C5H14Cl2N2O3Pt [P-1] by r²SCAN+rVV10 → distance to the next valence band 0.02 eV